* MgAg₇ (space group #225), spin-orbit: if heavy: phonons alone in r2SCAN, at 300 K intrinsic (phonon-limited) resistivity ρ at 300 K 2.78 μΩ cm, electron mean free path λ at 300 K (r2SCAN, with any SOC correction) 33.3 nm
* Sc₃MgO (space group #221), spin-orbit: if heavy: phonons alone in r2SCAN, at 300 K intrinsic (phonon-limited) resistivity ρ at 300 K 27.90 μΩ cm, electron mean free path λ at 300 K (r2SCAN, with any SOC correction) 8.1 nm
* LiPdAg₆ (space group #225), spin-orbit: if heavy: phonons alone in r2SCAN, at 300 K intrinsic (phonon-limited) resistivity ρ at 300 K 3.75 μΩ cm, electron mean free path λ at 300 K (r2SCAN, with any SOC correction) 41.8 nm
* LiCuBe₆Al (space group #109), spin-orbit: if heavy: phonons alone in r2SCAN, at 300 K intrinsic (phonon-limited) resistivity ρ at 300 K 13.32 μΩ cm, electron mean free path λ at 300 K (r2SCAN, with any SOC correction) 13.5 nm